First-principles data

We ran r²SCAN on BP (F-43m) at a substitutional Mg doping level of 6.7×10²⁰ cm⁻³ (B-site dopant fraction x = 1.56%) (periodic array of neutral dopants, at the undoped r2SCAN lattice, site symmetry -43m) (remark: not checked against measurements) and found that its mean Mg nearest-neighbour bond length is 2.270 Å, its shift of Mg away from its nominal lattice site is 0.00 Å and its mean radius R1 of the replaced atom's first coordination shell in the dopant-free host is 1.964 Å.